crystal	space group	case	functional	calculated VBM–CBM gap [eV]	experiment
1T-HfS2	P-3m1, #164	+1.5% shear, axes [1-100] and [11-20]	r2SCAN0	2.73	unstrained HfS2 (P-3m1): band gap = 1.96 eV (indirect)
Mg3AuCu2	P-3m1, #164	-	rSCAN	0.00	-
BaK2HfSe3S	P1, #1	-	AM05	2.84	-
Mg2Sc2Co	I4/mmm	-	HISS	0.00	-
LaAsS2	Cm, #8	-	HISS	1.51	-
Ti4O	Pm-3m, #221	-	DFT (LDA)	0.00	-
Al2SbAs	P4/mmm, #123	-	DFT-PBEsol	0.00	-
TiZr2Se3S3	P1, #1	-	HISS	1.28	-